Task: estimate the r²SCAN result for LiBa2TcH6 in #164.
Answer: compression modulus 40 GPa